According to r2SCAN with HSE06 band edges, Ag replacing C in zinc-blende carborundum (in the growth that favours it most, with chemical potentials relative to the elements of 0 eV for Ag and -0.59 eV for C) (remark: not converged with the cell's size; not checked against measurements) has a formation energy at the VBM for charge state +2 of 3.78 eV, a formation energy at the VBM for charge state +1 of 5.51 eV and a formation energy at the VBM for charge state -1 of 10.78 eV.
At the r2SCAN+rVV10 with HSE06 band edges level, the Si interstitial in orthorhombic GeAsSe (space group Pnna) (in the growth that favours it most, with chemical potentials relative to the elements of -0.51 eV for Si) (remark: a lower state may be missing; not checked against measurements) shows a formation energy at the VBM for charge state +3 of 0.94 eV, a formation energy at the VBM for charge state +2 of 0.92 eV and a formation energy at the VBM for charge state +1 of 1.60 eV.
According to r2SCAN with HSE06 band edges, the Cu interstitial in tetragonal perovskite lead titanium oxide (in the growth that favours it most, with chemical potentials relative to the elements of 0 eV for Cu) (remark: a lower state may be missing; not checked against measurements) has a formation energy at the VBM for charge state +3 of -1.70 eV, a formation energy at the VBM for charge state +2 of -1.21 eV, a formation energy at the VBM for charge state +1 of 0.43 eV and a formation energy with the Fermi level at midgap of 1.85 eV.
According to r2SCAN with HSE06 band edges, Ge replacing Ti in anatase (titanium(IV) oxide) (in the growth that favours it most, with chemical potentials relative to the elements of -3.25 eV for Ge and -7.8 eV for Ti) (remark: not checked against measurements) has a formation energy at the VBM for charge state +2 of -0.70 eV, a formation energy at the VBM for charge state 0 of 0.33 eV and a formation energy with the Fermi level at midgap of 0.33 eV.
According to r2SCAN+rVV10 with HSE06 band edges, Li replacing W in 2H-tungsten(IV) sulfide (space group P63/mmc) (in the growth that favours it most, with chemical potentials relative to the elements of -2.27 eV for Li and -2.74 eV for W) (remark: the defect may not keep this charge in a larger cell; an unsure finite-size correction; not checked against measurements) has a formation energy at the VBM for charge state -4 of 8.41 eV.
According to r2SCAN with HSE06 band edges, interstitial W in CuAu-ordered GaAlAs2 (space group P-4m2) (an ordered alloy, in the growth that favours it most, with chemical potentials relative to the elements of 0 eV for W) (remark: a lower state may be missing; the defect may not keep this charge in a larger cell; not checked against measurements) has a formation energy at the VBM for charge state -1 of 7.07 eV.
According to r2SCAN+rVV10 with HSE06 band edges, Te replacing As in indium monoarsenide (in the growth that favours it most, with chemical potentials relative to the elements of -0.88 eV for Te and -0.72 eV for As) (remark: not checked against measurements) has a formation energy at the VBM for charge state +1 of -0.47 eV and a formation energy with the Fermi level at midgap of -0.26 eV.
At the r2SCAN with HSE06 band edges level, interstitial O in diamond cubic Si (space group Fd-3m) (in the growth that favours it most, with chemical potentials relative to the elements of -4.53 eV for O) (remark: a lower state may be missing; not checked against measurements) shows a formation energy at the VBM for charge state 0 of 1.89 eV and a formation energy with the Fermi level at midgap of 1.89 eV.
According to r2SCAN+rVV10 with HSE06 band edges, Si on As's site in monoclinic As2Se3 (space group P21/c) (on the 4e site with 3 Se neighbours at a mean 2.42 Å, in the growth that favours it most, with chemical potentials relative to the elements of -1.05 eV for Si and 0 eV for As) (remark: not checked against measurements) has a formation energy at the VBM for charge state +1 of 0.28 eV, a formation energy at the VBM for charge state 0 of 1.41 eV, a formation energy at the VBM for charge state -1 of 2.61 eV and a formation energy with the Fermi level at midgap of 1.27 eV.
According to r2SCAN with HSE06 band edges, P replacing Al in monoclinic ordered Sc0.125Al0.875N (space group Cm) (an ordered alloy, on the 2a site with 4 N neighbours at a mean 1.91 Å, in the growth that favours it most, with chemical potentials relative to the elements of -0.12 eV for P and -2.17 eV for Al) (remark: the host itself is unstable; the chemical potentials are unsure; an unsure finite-size correction; not checked against measurements) has a formation energy at the VBM for charge state -3 of 17.38 eV and a formation energy at the VBM for charge state -4 of 22.53 eV.
At the r2SCAN with HSE06 band edges level, interstitial Ta in α-AlF3 (space group R-3c) (in the growth that favours it most, with chemical potentials relative to the elements of 0 eV for Ta) (remark: a lower state may be missing; an unsure finite-size correction; not checked against measurements) shows a formation energy at the VBM for charge state +5 of -15.22 eV, a formation energy at the VBM for charge state +4 of -12.73 eV, a formation energy at the VBM for charge state +3 of -9.55 eV, a formation energy at the VBM for charge state +2 of -4.74 eV, a formation energy at the VBM for charge state -3 of 39.41 eV and a formation energy with the Fermi level at midgap of 5.78 eV.
According to r2SCAN+rVV10 with HSE06 band edges, Ca replacing In in indium monophosphide (in the growth that favours it most, with chemical potentials relative to the elements of -2.42 eV for Ca and -0.47 eV for In) (remark: not checked against measurements) has a formation energy at the VBM for charge state +1 of 3.04 eV, a formation energy at the VBM for charge state 0 of 2.33 eV, a formation energy at the VBM for charge state -1 of 2.41 eV and a formation energy with the Fermi level at midgap of 1.71 eV.